First-principles data

1. GB diffusion of P in the Σ5 (310)[001] symmetric tilt GB of fcc Cu: DFT (r2SCAN) (remark: this method missed its lab check) segregation energy relative to the most stable site in bulk Cu (negative = favourable) -0.77 eV